Calculations on the (110) surface of Ta3 W1 (space group Cmcm, #63) (outermost layer TaW, subsurface 2 Ta) with DFT-r2SCAN yield an isotropic surface stress f (tensile positive) of 2.5 N/m.
With DFT-r2SCAN, we obtain for the (10-10) surface of hexagonal Laves phase YOs2 (outermost layer Y2Os, subsurface 2 Os) an isotropic surface stress f (tensile positive) of 3.8 N/m.
Calculations on the (131) surface of N6 Ta1 Zr5 (space group C2/m, #12) (outermost layer N6 Ta1 Zr5, subsurface N6 Ta1 Zr5) with DFT-r2SCAN yield an isotropic surface stress f (tensile positive) of 4.4 N/m.
With DFT-r2SCAN, we obtain for the (111) surface of cubic dizirconium carbide (space group Fd-3m, #227) (outermost layer a half layer of C, subsurface 4 Zr) an isotropic surface stress f (tensile positive) of 1.3 N/m.
With r2SCAN+rVV10, we obtain for the (100) surface of As1 Ge1 La4 Se2 (space group P2/m, #10) (outermost layer a half layer of Se, subsurface 2 La) an isotropic surface stress f (tensile positive) of -0.3 N/m.
Calculations on the (101) surface of La1 Mg4 Rh1 (space group Pmma, #51) (outermost layer a half layer of Mg, subsurface La) with DFT-r2SCAN yield an isotropic surface stress f (tensile positive) of 0.5 N/m.
With DFT-r2SCAN, we obtain for the (001) surface of Ag1 Ba2 Pt2 (space group Immm, #71) (outermost layer Ba, subsurface Pt2Ag) an isotropic surface stress f (tensile positive) of 2.1 N/m.
Calculations on the (100) surface of Mg2InGa2 (space group P4/mbm) (ending in half a plane of In over Ga) with DFT-r2SCAN yield an isotropic surface stress f (tensile positive) of 0.9 N/m.
With DFT-r2SCAN, we obtain for the (101) surface of stannite Cu2HgGeS4 (space group I-42m, #121) (outermost layer a half layer of Hg, subsurface S) an isotropic surface stress f (tensile positive) of -0.3 N/m.
Calculations on the (11-20) surface of WFeP8 (space group P-31c) (ending in P over P and P) with DFT-r2SCAN yield an isotropic surface stress f (tensile positive) of 2.2 N/m.
With DFT-r2SCAN, we obtain for the (100) surface of Ni6 Sn1 Y12 (space group Im-3, #204) (outermost layer Ni, subsurface 4 Y and Y4Ni4Sn) an isotropic surface stress f (tensile positive) of 0.6 N/m.
With DFT-r2SCAN, we obtain for the (010) surface of Al2 Ho1 Ni1 (space group Cmcm, #63) (outermost layer Ho, subsurface 2 Al) an isotropic surface stress f (tensile positive) of 0.3 N/m.
Calculations on the (10-11) surface of Bi2 Pb2 Te5 (space group P-3m1, #164) (outermost layer a half layer of Te, subsurface Te and Te) with r2SCAN+rVV10 yield an isotropic surface stress f (tensile positive) of 0.9 N/m.
Calculations on the (11-1) surface of Ca2 Ir2 Si1 (space group C2/c, #15) (outermost layer Ca, subsurface Si) with DFT-r2SCAN yield an isotropic surface stress f (tensile positive) of 0.9 N/m.
With DFT-r2SCAN, we obtain for the (001) surface of Ir1 La1 P1 Si1 (space group P4/nmm, #129) (outermost layer P, subsurface La) an isotropic surface stress f (tensile positive) of 1.2 N/m.
With DFT-r2SCAN, we obtain for the (103) surface of Ge2 Ni2 U1 (space group I4/mmm, #139) (outermost layer Ni, subsurface Ge) an isotropic surface stress f (tensile positive) of -0.1 N/m.
With DFT-r2SCAN, we obtain for the (001) surface of Pd2 Ti1 (space group I4/mmm, #139) (outermost layer Pd, subsurface Ti) an isotropic surface stress f (tensile positive) of 2.3 N/m.
Calculations on the (110) surface of body-centered cubic elemental rubidium (outermost layer Rb, subsurface Rb) with DFT-r2SCAN yield an isotropic surface stress f (tensile positive) of 0.0 N/m.
With r2SCAN+rVV10, we obtain for the (001) surface of C6H16Ag2Cl4N2 (space group P21/c) (ending in Cl over H) an isotropic surface stress f (tensile positive) of 0.0 N/m.
With DFT-r2SCAN, we obtain for the (101) surface of C16 Zr2Ni (outermost layer Zr, subsurface Ni) an isotropic surface stress f (tensile positive) of 1.9 N/m.
Calculations on the (131) surface of Hf5 Mg1 N6 (space group C2/m, #12) (outermost layer Hf5 Mg1 N6, subsurface Hf5 Mg1 N6) with DFT-r2SCAN yield an isotropic surface stress f (tensile positive) of 3.8 N/m.
Calculations on the (110) surface of N2 Ta1 Ti1 (space group P4/mmm, #123) (outermost layer N2 Ta1 Ti1, subsurface N2 Ta1 Ti1) with DFT-r2SCAN yield an isotropic surface stress f (tensile positive) of 5.8 N/m.
With DFT-r2SCAN, we obtain for the (10-10) surface of Er1 Pd1 Tl1 (space group P-62m, #189) (outermost layer a half layer of Er1 Pd1 Tl1, subsurface Tl) an isotropic surface stress f (tensile positive) of 0.7 N/m.
Calculations on the (20-1) surface of Fe1 Sc2 Si2 (space group C2/m, #12) (outermost layer Sc, subsurface ScSi) with DFT-r2SCAN yield an isotropic surface stress f (tensile positive) of 0.5 N/m.